Simulation summary

Sn$_7$Au$_3$Rh$_4$Hf$_6$ (space group R3) | DFT (r2SCAN) | ΔH$_f$: -0.61 eV/atom
Ba2MgGe2O7 (space group P-421m) | DFT (r2SCAN) | ΔH$_f$: -2.60 eV/atom
PdLa$_2$BaO$_5$ (space group P4/mbm) | r2SCAN+rVV10 | ΔH$_f$: -2.96 eV/atom
HfI$_2$Cl (space group Amm2) | hybrid DFT (HSE06) | ΔH$_f$: -1.31 eV/atom
CsYMgCl6 (space group P312) | DFT (r2SCAN) | ΔH$_f$: -2.44 eV/atom
Ir$_5$Sc$_2$SiB$_2$ (space group P4/mbm) | DFT (r2SCAN) | ΔH$_f$: -0.93 eV/atom
InOCl (space group P2$_1$3) | HSEsol | ΔH$_f$: -1.38 eV/atom
TiRb$_2$Se$_3$ (space group Cmcm) | HSEsol | ΔH$_f$: -1.40 eV/atom
Rh$_3$GdSi$_2$ (space group Imma) | DFT-PBE | ΔH$_f$: -1.06 eV/atom
Rh$_4$Li$_3$SiB$_2$ (space group P4/mbm) | DFT-PBE | ΔH$_f$: -0.50 eV/atom
Rb$_2$SeCl$_2$F$_4$ (space group I4/mmm) | DFT (r2SCAN) | ΔH$_f$: -2.02 eV/atom
Ag2Ga3Cl13 (space group Cm) | r2SCAN+rVV10 | ΔH$_f$: -1.09 eV/atom
VBa$_3$N$_3$ (space group P6$_3$/m) | DFT (r2SCAN) | ΔH$_f$: -1.02 eV/atom
NbMnO$_4$ (space group I$\bar{4}$m2) | DFT (r2SCAN) | ΔH$_f$: -2.34 eV/atom
SnReF8 (space group P4/mmm) | DFT (r2SCAN) | ΔH$_f$: -2.38 eV/atom
NaClO$_4$He$_4$ (space group F$\bar{4}$3m) | PBE0 | ΔH$_f$: -0.31 eV/atom